Calculated properties

InAl<sub>4</sub>P<sub>3</sub>As<sub>2</sub> (space group R3m), (11-20) facet, 8.0 Å thick film by PBE → electron affinity 4.16 eV
SnSSe, As substituting for Se in a sheet, 8.33% As by HSE06 (remark: doubtful: the k-mesh, or the interpolation on it, may be too coarse) → electron affinity 5.91 eV